Q: What does rev-vdW-DF2 give for an ordered monolayer of the carboxylic acid C7H5F9O2 (R-COOH → RCOO* + H*, R = 1H,1H,2H,2H-perfluorohexyl, H* on a surface anion) on clean rutile TiO₂(110) slab (remark: not checked against measurements; sensitive to the slab's thickness; a small difference, which magnifies errors)?
A: The reaction energy per added molecule (on going from 2.09 to 2.61 per nm², negative if favourable) is -2.0 eV.

Task: estimate the r²SCAN+rVV10 result for one Cd atom on a substrate-free GaSe single layer with an isolated Se vacancy in the uppermost Se plane (remark: this method missed its lab check; a lower state that displaces an atom of the sheet isn't counted).
Answer: binding energy (at its deepest site, against the free atom, positive if bound) 0.32 eV, energy relative to bulk Cd (at its deepest site) 1.00 eV and energy relative to an adatom on the pristine sheet (at its deepest site) -0.16 eV

Task: estimate the ωB97M-V/SMD//B3LYP-D4 result for the aqueous cleavage of the Si-C bond of SiF3-CH2SiH3 (a cluster model of SiC or SiCO) by OH⁻ with N(CH3)4⁺ (3 further explicit waters, etchant at 1 mol/L, its parts already together, associative path) (remark: this method missed its lab check; the change with temperature is unreliable).
Answer: Gibbs energy barrier at 80 °C (largest rise from the reactants or any minimum reached first) 142.1 kJ/mol and log10 of the Eyring rate per bond in s⁻¹ (80 °C, 1 mol/L of preassociated etchant) -8.2

Q: What does DFT-PBEsol give for the band of the O-H stretch of hydrogen-bonded OH bonded to Si (the higher in wavenumber of 2 such; one mode per cell) at the reacting site before the step O-H* + SiMe3(NC4H8) → O-SiMe2(NC4H8)* + CH4 on a-SiO₂ (4.1 OH/nm²) (1.5 nm² cell) (remark: not checked against measurements; one small patch, and a learned potential made the glass)?
A: The infrared intensity (per cell, field normal to the surface) is 1.4 km/mol.

Q: What does DFT-r2SCAN give for a periodically ordered alloy containing 1 Ti_Cu per 16 Cu lattice sites in copper (Cu) (space group Fm-3m) (neutral Cu15Ti cell of symmetry Im-3m, in tension along [110], other stresses relaxed)?
A: The strain energy (at 1% tensile strain) is 0.5 meV/atom, the strain energy (at 2.5% tensile strain) is 2.7 meV/atom, the strain energy (at 5% tensile strain) is 9.1 meV/atom, the strain energy (at 6.2% tensile strain) is 12.9 meV/atom, the strain energy (at 7.5% tensile strain) is 16.8 meV/atom and the strain energy (at 10% tensile strain) is 23.3 meV/atom.

Task: estimate the optB88-vdW//rev-vdW-DF2 result for IrCl3 adsorbed on Si-terminated IrSi(011) (axes b < a < c) precovered with 7.6 CH3 per nm² (1.57 nm² cell) (remark: the same calculation in rev-vdW-DF2 missed its lab check on clean surfaces; the layer rearranges into a higher form than its reference, and a lower one may exist; it may split as it lands; a bond is so stretched that an adsorbate may be little more than its pieces; an adsorbed state may be short-lived).
Answer: change in adsorption energy from the clean surface (positive if weaker) 2.46 eV

Task: estimate the rev-vdW-DF2 result for the band of the Ru-C stretch of CH bonded to two C and Ru (mixed with the skeletal bend at CH bonded to two C and Ru; the lower in wavenumber of 2 such; one mode per cell) at the reacting site after the step Ru(chd)(CO)3 → Ru(chd)(CO)2* + CO (chd = 1,3-cyclohexadiene) on hydroxylated α-Al₂O₃(0001) surface with 15.3 bridging OH groups per nm² (1.4 nm² cell) (remark: the product may have lower forms).
Answer: mean length of the stretching bonds 2.209 Å

Task: estimate the DFT-r2SCAN result for the (Clᵢ + Bi_Si) complex in silicon (Si) (net spin 0 μB at charge +2 and 1 μB at charge +1) (remark: one charge is never the lowest (negative U); the pair isn't bound at some charges; from an extrapolated curve; such values missed their lab check).
Answer: relaxation energy (charge +1, from the geometry of charge +2) 0.08 eV and Huang Rhys factor (charge +1, from the geometry of charge +2) 6.2

Q: What does RPBE on r²SCAN geometries give for Sb on Ru's site in amorphous Ru50Ti50 (mean over sites) (remark: not checked against measurements; a learned potential made the glass)?
A: The substitution energy (against bulk Sb and bulk Ru) is 0.17 eV.

Task: estimate the r²SCAN ΔSCF on r²SCAN+rVV10 geometries result for a C atom (in C4H10O2Sb; bonded to 3 H and C; one of 2 alike) of the adsorbed product of the step N-H* + Sb(OEt)3 → N-Sb(OEt)2* + EtOH on β-Si3N4(0001) with 6.0 NH2 and 6.0 NH per nm² (coverage 0.67 per nm²) (remark: not checked against measurements; the product may have lower forms; less sure, as electrons probably drifted into a level that the hole pulls down).
Answer: core-level C 1s binding-energy shift (relative to C bonded to 3 H and C in gaseous Sb(OEt)3) -1.29 eV and final-state (screening) part of the C 1s shift (relative to C bonded to 3 H and C in gaseous Sb(OEt)3) -0.91 eV

Q: What does HSEsol give for Se_O in zinc oxide (ZnO) (in its lowest form at each charge) (remark: not checked against measurements)?
A: The relaxation volume (charge +1, Fermi level at the valence band top) is 16.5 Å³, the relaxation volume (charge +1, Fermi level at the conduction band bottom) is 18.9 Å³, the slope of the formation energy with tensile biaxial strain in the (001) plane (charge +1, Fermi level at the valence band top) is -218 meV/% and the slope of the formation energy with tensile strain under uniaxial stress along [100] (charge +1, Fermi level at the valence band top) is -60 meV/%.

Task: estimate the r²SCAN+rVV10 result for a neutral Mg atom on In's site in clean InAs(110) (1.57 nm² cell).
Answer: mean length of the Mg atom's bonds to the host (in the top atomic layer) 2.58 Å, mean length of the Mg atom's bonds to the host (in the second atomic layer) 2.63 Å, mean length of the Mg atom's bonds to the host (in the third atomic layer) 2.60 Å, mean length of the Mg atom's bonds to the host (in the fourth atomic layer) 2.59 Å and mean length of the Mg atom's bonds to the host (in the sixth atomic layer) 2.59 Å

Q: What does DFT-r2SCAN give for TiSi2 (space group Cmcm) (C49 structure, axes a < c < b, in shear on (010) along [001], other stresses relaxed)?
A: The distance between the Ti-Si neighbours that the load stretches most (at 17.5% shear strain) is 3.056 Å, the distance between the Ti-Si neighbours that the load stretches most (at 18.5% shear strain) is 3.107 Å, the distance between the Ti-Si neighbours that the load stretches most (at 19.2% shear strain) is 3.148 Å, the distance between the Ti-Si neighbours that the load stretches most (at 20.1% shear strain) is 3.197 Å and the distance between the Ti-Si neighbours that the load stretches most (at 21% shear strain) is 3.258 Å.

Q: What does DD-PBE0 on HSE06 geometries give for the (Zr_Hf + W_Hf) complex in m-hafnium oxide (charge 0, spin 1, about C1 symmetry, nucleus: Zr with 7 O at 2.04 to 2.27 Å, part of the defect, 3.91 Å from the atom with the most spin) (remark: not checked against measurements)?
A: The quadrupole coupling eQVzz/h of ⁹¹Zr is -26.5 MHz.

Q: What does rev-vdW-DF2 give for the reaction Al(N(CH3)2)(MeCp)* → Al(N(CH3)2)* + (MeCp)* on Al-terminated D023-ZrAl3(110) (remark: this method missed its lab check)?
A: The activation barrier from the adsorbed reactant is 0.61 eV.

Q: What does r²SCAN on r²SCAN+rVV10 geometries give for an N atom (in C11H24HfN3; bonded to 2 C and Hf; accepting an H bond from O; one of 2 alike) of reacted HfCp(NMe2)3 (turned into C11H24HfN3 (with H from the slab, on O)) on Ge(100)-(2×1), with one OH and one H on each dimer, and every OH on the same side of the row (coverage 0.78 per nm²) (remark: other products may be lower)?
A: The Bader charge of N (ground state) is -1.26 e, the Bader charge of N (with the core hole, counting its charge) is -1.20 e, the adsorbate's gain of Bader electrons with the core hole (which overstates the charge transfer) is 0.16 and the range of the initial-state N 1s shifts over the like atoms (highest less lowest) is 0.27 eV.

Task: estimate the PBEsol on HSE06 geometries result for Au_C in carbon (C) (space group Fd-3m) (charge 0, spin 3/2, about Td symmetry, nucleus: Au with 4 C at 1.91 Å, part of the defect and with the most spin).
Answer: net spin on the atom (in its Voronoi cell) 0.625 electrons

Task: estimate the DFT-r2SCAN result for an In atom (with a share of the trapped electrons; neighbours O at 2.13, 2.21, 2.28 and 2.31 Å; nearest metal Ga at 2.60 Å; 1.92 Å from the defect) at an O vacancy with one H 3.2 Å away (charge -1; as H on metal; the missing O was bonded to 2 In, 1 Ga and 1 Zn; the metals nearest to the vacant site are Ga at 1.5 Å, In at 1.9 Å, In at 2.1 Å, Ga at 3.7 Å and In at 3.8 Å) in amorphous In-Ga-Zn oxide (In:Ga:Zn = 4:1:1) (remark: not checked against measurements; a learned potential made the glass; it may ionize in a larger cell; metals trap two of the electrons, and in HSE06 such forms are almost never as stable as charge +1; includes a lasting rearrangement of the glass; without the cell's charged background, about 0.2 eV higher per unit of positive charge; with the core hole its sign may differ).
Answer: initial-state In 1s binding-energy shift (relative to its element's mean in the defect-free film) 0.35 eV and initial-state In 1s binding-energy shift (relative to the same atom without the defect) 0.26 eV

Task: estimate the TASK result for substitutional Mo on the Si site near the interface of amorphous SiO₂ on monolayer MoS₂ (6.9 Å into the amorphous SiO2 from interface 2, at a site bonded to 4 O) (remark: one site in one model; includes a wider rearrangement of the stack; the same calculation in HSE06 missed its lab check).
Answer: effective correlation energy U (charge 0) 3.02 eV

Task: estimate the r²SCAN ΔSCF on HSE06 geometries result for an O atom (bonded to 1 H at 0.97 Å and 2 Al at 1.81 to 2.01 Å; bonded to the added H; 2.9 Å into the amorphous Al2O3 from the interface at the Ga face (0001) of GaN) at interstitial H (charge +1; 2.6 Å into the amorphous Al2O3 from the interface at the Ga face (0001) of GaN) in a stack of Al2O3 on GaN(0001) (remark: atoms' shifts narrowly missed their lab check; one small model of the interface; the glass has partly ordered).
Answer: core-level O 1s binding-energy shift (relative to the mean line inside the amorphous Al2O3 without the defect) 1.93 eV

Q: What does r²SCAN on r²SCAN+rVV10 geometries give for the reaction Si-O + NH3 → Si-NH2 + H-O of one molecule with one Si-O bond in La₂Si₂O₇ (amorphous) (at one 1.63 Å bond picked for a low transition state, with the attacked Si bonded to 4 O, and the leaving O to 1 Si and 2 La at angles of 100° and 130° to the bond) (remark: not checked against measurements; a learned potential made the glass; other bonds change too; the search is unsure in glasses with a metal; includes a lasting rearrangement of the glass)?
A: The energy of the molecule beside the bond before it reacts (relative to the free gas and the empty glass) is -0.20 eV.

Q: What does TASK give for Zn on Al's site near the interface of amorphous Al2O3 on amorphous InGaZnO4 (0.0 Å into the amorphous InGaZnO4 from interface 1, at a site bonded to 5 O) (remark: one site in one model; involves a charge at which the stack's own anions bond to each other; the same calculation in HSE06 missed its lab check)?
A: The effective correlation energy U (charge 0) is -0.03 eV.

Task: estimate the r²SCAN ΔSCF on HSE06 geometries result for an O atom (bonded to 4 Hf at 2.10 to 2.24 Å; 3.1 Å from the defect's centre; 2.6 Å into the monoclinic HfO2 from the interface) at an O vacancy (charge +2; 0.8 Å into the monoclinic HfO2 from the interface) in a stack of m-HfO₂(001)/a-SiO₂ heterostructure (remark: atoms' shifts narrowly missed their lab check; one small model of the interface).
Answer: core-level O 1s binding-energy shift (relative to the same atom without the defect) 0.85 eV

Task: estimate the HSE06 at r²SCAN's lattice result for N_S in zinc-blende ZnS (charge -1, Td symmetry, local vibrational mode: the 2nd highest of 2, mostly of atoms other than the defect's N, in a phonon gap) (remark: its lab check passed, but had no case like this).
Answer: harmonic wavenumber (64-site cell, one k-point) 245 cm-1